Simulation summary

Compound, Space group, Case, Method, Remark, Magnetic moment [μB per atom]
Ti2Nb2CrN5, R-3m, R-3m order with 43% unlike pairs, GGA-PBEsol, -, 0.2
L12 TiCo3, "Pm-3m, #221", -, r²SCAN, doubtful, 0.7
B2 NiMn, Pm-3m, "+1% biaxial strain in the (001) plane, other dimensions held", r²SCAN, -, 2.4
rhombohedral RbErS2, "R-3m, #166", -, B3LYP, -, 0.8
MoCo2Pt, I4/mmm, -, GGA-PBEsol, -, 0.0
monoclinic SnReS4, "C2/m, #12", under 4 GPa, HISS, -, 0.5
orthorhombic Fe5Cd, "Cmmm, #65", at the lattice parameters of Fe5Zn, BEEF-vdW, -, 1.9
cubic Mn4FeRu3Ni4Ga4, "P-43m, #215", +0.75% [111] uniaxial strain, GGA-PBEsol, -, 1.0
rhombohedral copper(II) hexafluorozirconate, "R-3, #148", -, rev-vdW-DF2, -, 0.1
tetragonal MnCo5Ga2, "I4/mmm, #139", biaxially strained by -2% in the (110) plane, r²SCAN, -, 1.3
TiW3Co8, P3m1, -, GGA-PBEsol, -, 0.0
MnTiH6, R-3m, -, r²SCAN, -, 0.3
orthorhombic Co3Pt2PdNi2, "Pmmm, #47", +2.4% [001] uniaxial strain, rSCAN, -, 1.1
MnPt7, I4/mmm, +1.5% uniaxial strain along [110], r²SCAN, -, 0.7
tetragonal FeCo8, "I4/mmm, #139", "uniaxial [110] strain of +2%, laterally clamped", HSE, -, 2.0
tetragonal Ca4Hf3RuO12, "P4/mmm, #123", -, r²SCAN, -, 0.1
monoclinic Pb2Mn2STe3, "C2/m, #12", -, SOGGA, not the ground state, 1.2
tetragonal cupric molybdate, "P4/nbm, #125", -, DFT-LDA, -, 0.0
tetragonal Sr2CoO3Cl, "P4/nmm, #129", AFM stacking of FM (100) layers, r²SCAN+rVV10, "doubtful: the run may have ended in a false, metastable or unconverged electronic or spin state", 0.0
orthorhombic MnPb4, "Fmmm, #69", biaxially strained by +2% in the (001) plane, GGA-PBEsol, not the ground state, 0.0
monoclinic HfCr2N, "Cm, #8", -, r²SCAN, doubtful, 0.6
tetragonal YbMnSb2, "P4/nmm, #129", spin-parallel state, GGA-PBEsol, 4f moments left out, 0.9
tetragonal CaTiMnP2, "I-4m2, #119", -, MS-PBEl, -, 0.5
trigonal VPt3Se6Te2, "P3m1, #156", -, DFT-LDA, -, 0.1
tetragonal Mn4FePtNi4, "P4/m, #83", -, PBEsol+SOC, -, 2.0
monoclinic BaCuNiF6, "C2, #5", -, LDA+U, -, 0.3
Mo4GaTe4Se4, F-43m, +1.5% biaxial strain in the (001) plane, r²SCAN, -, 0.1
cubic RuPtPdCu, "F-43m, #216", at the lattice parameters of FePtPdCu, SCAN+rVV10, -, 0.7
tetragonal ZrVMoN3, "I4mm, #107", at the lattice parameters of ZrTiMoN3, GGA-PBEsol, -, 0.0
monoclinic Cd4Mn6TeS3Se6, "Pm, #6", magnetic ordering: ferromagnetic, GGA-PBEsol, -, 1.5
MnFe5PtCo, Amm2, at 7.5 GPa, WC, -, 2.1
rhombohedral NiAg2Cu4, "R3m, #160", under 5 GPa, GGA-PBEsol, -, 0.0